Within PBE+D3(BJ), the Li$_3$Ga$_2$AlO$_6$(010) surface (No. 12) (4.3 Å film) is found to have an ionization energy of 5.23 eV.

Within PBE, the RhPt(11$\bar{2}$0) surface (No. 166) (6.9 Å film) is found to have an average nearest-neighbor distance ⟨d$_{NN}$⟩ of 2.644 angstrom, a vertical distance between the film's topmost and bottommost nuclei of 5.364 angstrom and a shortest interatomic distance of 2.600 angstrom.

An ultrathin sheet of TaNbS$_4$ (No. 10) (2 layers) was studied in optB88-vdW, where its workfunction equals 5.49 eV.

the LiAg$_3$Cl$_4$(100) surface (No. 12) (19.1 Å film) was studied in MS2, where its E$_{vac}$ − E$_{CBM}$ equals 4.25 eV.

the LaRu$_2$As$_2$(100) surface (No. 139) (4.2 Å film) was studied in r²SCAN, where its workfunction equals 3.93 eV.

Within PBE+D3(BJ), an ultrathin sheet of BiSbSeTe$_2$ (No. 12) (1 layer) is found to have a cleaving energy of 0.43 J/m².

Within PET-OMat-S (machine-learned potential), GeCSi10 (Cm) is found to have a compression modulus of 90 GPa.

Hg$_2$Zn$_3$S$_4$Se (No. 160) was studied in HSE06, where its calculated E$_{gap}$ equals 1.28 eV.

Within PBE, Ti$_8$C$_2$SeS (No. 21) is found to have a ρ of 4.453 g/cm^3, an average nearest-neighbor distance ⟨d$_{NN}$⟩ of 2.165 angstrom, an a of 6.403 angstrom, a unit-cell edge length b of 9.405 angstrom, a c of 6.415 angstrom and an average distance from S to its 6 nearest neighbors of 2.260 angstrom.

Within PBE, neutral O in an interstitial position ($\mathrm{O_{i}}$) in NaCl-type SnSe (32-atom cell) is found to have a maximum host-atom displacement of 0.388 angstrom.

Within PBEsol, Si$_4$GeC$_3$ (No. 215) is found to have a maximum zone-centre phonon frequency ω$_{max}$ of the modelled cell of 649.0 cm⁻¹ and an alloy formation enthalpy from the F$\bar{4}$3m parent compounds SiC and SiGe of 396.9 meV per atom.

A film, in (001) orientation, of PbS (about 12 Å thick) was studied in HSE06@PBE, where its E$_{vac}$ − E$_{CBM}$ equals 2.92 eV.

the In$_2$Ga$_2$AlP$_5$(010) surface (No. 44) (7.9 Å film) was studied in optB88-vdW (remark: doubtful: it includes the strain energy of another functional's geometry), where its surface energy γ equals 0.86 J/m².

Rb2Cu2Ti2P3N (Fmm2) was studied in PBEsol, where its m$_e$* equals 1.01 m₀.

Within vdW-DF, TaNbC$_2$ (No. 166) is found to have a mean density of states in a window of roughly ±0.4 eV centred on E$_F$ of 0.347 states/eV per atom.

Within MACE-MPA-0 (machine-learned potential), the LaAuAl$_3$(100) surface (No. 107) (6.6 Å film) is found to have a surface energy γ of 1.11 J/m².

Within PBEsol, the AlCu(10$\bar{1}$0) surface (No. 166) (4.8 Å film) is found to have an average nearest-neighbor distance ⟨d$_{NN}$⟩ of 2.461 angstrom, a vertical distance between the film's topmost and bottommost nuclei of 3.987 angstrom and a shortest interatomic distance of 2.446 angstrom.

Within optB88-vdW, ZrCuSiAs (No. 129) is found to have a mean density of states in a window of roughly ±0.2 eV centred on E$_F$ of 0.170 states/eV per atom.

A Bi dopant on a Hf site (BiHf) in Mg$_2$GeHfO$_6$ (No. 146) (1 in 4) was studied in r2SCAN+D3(BJ)-ATM (remark: doubtful: it includes the strain energy of another functional's geometry), where its ΔE$_{sub}$ equals 8.51 eV.

Within PBE, LuAlO$_3$ (No. 161) is found to have a formation enthalpy of -3.24 eV per atom.

the Hf$_2$TaNbC$_4$(110) surface (No. 123) (6.8 Å film) was studied in PBE, where its average nearest-neighbor distance ⟨d$_{NN}$⟩ equals 2.220 angstrom, its vertical distance between the film's topmost and bottommost nuclei equals 4.618 angstrom and its shortest interatomic distance equals 2.103 angstrom.

A Si dopant on a Ga site (SiGa) in CuAu-ordered CuGaSe$_2$ (1 in 8) was studied in PBEsol, where its ΔE$_{sub}$ equals 1.52 eV.

Within HSE06@PBE, an ultrathin sheet of InSbSeTe$_2$ (No. 160) (2 layers) is found to have a calculated minimum direct band gap of 0.878 eV.

Within LDA, an Ag dopant on an Au site (AgAu) in β-Ti$_3$Au (1 in 8) is found to have a mean density of states in a window of roughly ±0.4 eV centred on E$_F$ of 1.183 states/eV per atom.